Formula, Case, Theory, Remark, Result
"Si3N4(0001) (β phase, NH2: 6.0 nm⁻², NH: 6.0 nm⁻²)", "surface N atom (bonded to 2 Si, and to Si of the adsorbate; 1.3 Å below the adsorbate-free surface's top heavy atom) beside the adsorbed product of the step N-H* + N-SiCl3* → (N)2SiCl2* + HCl (earlier: SiCl4 binds at N-H and loses Cl as HCl), θ = 0.67 nm⁻²", r2SCAN+rVV10, the product may have lower forms, length of the shortest nitrogen–silicon bond 1.77 Å; longest N-Si bond distance 1.79 Å; distance from surface N to the bonded Si atom of the adsorbate 1.71 Å
clean NiSi(010) slab (Miller indices referred to the Pnma cell with b shortest), "N atom (bonded to 3 Si, and to Si of the surface) of intact adsorbed trisilylamine, θ = 0.89 nm⁻²", r2SCAN+rVV10, "the thin slab distorts; the surface is metastable, as it has a lower form; partly dissociated, with a bond stretched by over 18%; at best metastable, as a reacted form is lower", length of the shortest nitrogen–silicon bond 1.79 Å; longest N-Si bond distance 1.90 Å; adsorbate–substrate bond distance d(N–Si) 1.89 Å; z − z(top heavy atom of the adsorbate-free surface) 1.8 Å